Computed values

Formula, Symmetry, Method, Remark, ΔE_mix vs. Pnma SnSe and Pnma GeSe [meV atom⁻¹]
ordered Sn0.125Ge0.875Se, Cm, hybrid DFT (HSE06), doubtful: it includes the strain energy of another functional's geometry, 0.883